Simulation summary

We ran PET-OMat-S (machine-learned potential) on a neutral Te interstitial in GeSb2Se2Te2 (space group R3m) (28-atom cell, from the pure elements) (remark: doubtful: it includes the strain energy of another functional's geometry) and found that its formation energy is 2.07 eV.
We ran LDA on the β-MgPd3(111) surface (space group Pm-3m) (slab thickness = 4.5 Å) (remark: doubtful: it includes the strain energy of another functional's geometry) and found that its E_surf is 1.67 J m⁻².
When the ordered Mg0.5Cd0.5S(11-20) surface (space group R3m) (slab thickness = 8.1 Å) is calculated with r²SCAN, the E_vac − E_VBM is 6.54 eV.
When Al2InGaO6 (space group R3) is calculated with LDA, the ρ is 5.886 g/cm3, the average nearest-neighbour interatomic distance is 1.894 Å, the a-axis lattice constant is 4.975 Å, the c lattice constant is 13.21 Å, the average nearest-neighbor distance around Ga (CN = 6) is 1.997 Å and the average nearest-neighbor distance around In (CN = 6) is 2.156 Å.
When the TiVO4(100) surface (space group P-421m) (slab thickness = 9.1 Å) is calculated with WC (remark: doubtful), the electronic density of states near the Fermi level (within about 0.2 eV) is 0.211 states/eV per atom and the DOS spin polarization near E_F is 99.07 %.
We ran PW91 on the CoFe(010) surface (space group P21/m) (slab thickness = 16.0 Å) and found that its calculated band gap is 0.00 eV. In the lab, bulk CoFe (phase not stated) shows a band gap of 0 eV (metallic, no gap).
We ran PBEsol on the (100) surface of α-TiO (space group C2/m) (5.3 Å film) and found that its electron work function is 2.84 eV. In experiments on TiO (phase not stated), the work function is 4.7 eV (photoemission spectroscopy).
When a sheet of CrOCl (space group Pmmn) (3 layers) is calculated with PBE, the E_vac − E_VBM is 5.70 eV.
We ran r²SCAN on the α-LiSiNO(100) surface (slab thickness = 5.2 Å) and found that its calculated band gap is 4.03 eV.
We ran PBE on the C3Si5(11-20) surface (space group R3m) (slab thickness = 6.4 Å) and found that its E_surf is 1.44 J m⁻².
We ran LDA on a neutral Zn vacancy defect (Vac_Zn) in gahnite (ZnAl2O4) (28 atoms per supercell, pure elements as reference) (remark: doubtful: it includes the strain energy of another functional's geometry) and found that its formation energy is 7.21 eV.
When ZnO (space group I4/mmm) (under -0.8% of biaxial strain in the (001) plane) is calculated with HSE06, the calculated maximum gap around the Fermi energy is 2.648 eV and the calculated occupied-unoccupied gap is 2.648 eV. Experimentally, unstrained ZnO (hexagonal) has a band gap of 3.3 eV (298 K, direct, approximate).